Computed values

With r²SCAN+rVV10, we obtain for C26H26N2S4 (P1) a formation energy of 0.0 eV/atom.